First-principles data

Compound; Case; Method; Remark; Result
Ge(001)-(2×1) with all other surface sites capped by Cl; reaction PH3(g) → PH2* + H* (dissociative adsorption) at the two atoms of one dimer (bare Ge and bare Ge), periodic surface cell, 2.56 nm²; rev-vdW-DF2//r2SCAN+rVV10; not checked against measurements; "adsorption energy of the reactant before it reacts (negative values mean binding) -1.32 eV; reaction energy ΔE, separated reactants → product -1.35 eV"
Si0.5Ge0.5(100)-(2×1) with one H per dimer atom; etch step (*Si)2(*SiH)GeH + H2O(g) → (*Si)(*SiH)GeH(OH) + *SiH (H2O breaking the Ge-Si back bond), Ge site with initial d(Ge–H) = 1.54 Å and d(Ge–Si) = 2.40, 2.41, 2.44 Å, 1.22 nm² supercell; rev-vdW-DF2//r2SCAN+rVV10; "not checked against measurements; one random arrangement of the alloy"; "ΔE_ads before reaction (negative if bound) -0.21 eV; ΔE_rxn (separated reactants → product) 0.64 eV"
GaAs(110), with one OH on each top Ga and one H on each top As; "etch step *Ga + *AsH2 + HF(g) → *Ga-F + AsH3(g) (HF turning AsH2 into AsH3; once the site has reacted with 1 HF), 1.35 nm^2 surface supercell"; rev-vdW-DF2//r2SCAN+rVV10; "not checked against measurements; the surface is metastable, as it has a lower form"; ΔE_ads before reaction (negative if bound) -0.89 eV
fluorinated β-Ga2O3(010), with 2.9 terminal F and 8.7 bridging F per nm²; etch step HBr(g) → Br (on 1 Ga) + H (on 1 O) (HBr splitting its H-Br bond, starting over Ga and O), supercell cross-section 1.37 nm²; rev-vdW-DF2//r2SCAN+rVV10; "not checked against measurements; the surface is metastable, as it has a lower form"; "ΔE_ads prior to reaction (< 0 when bound) -0.65 eV; ΔE (separated reactants → product) -0.66 eV; energy of the same dissociation (from the separated reactants to its lowest product found, which may be bonded otherwise than in the equation) -1.02 eV"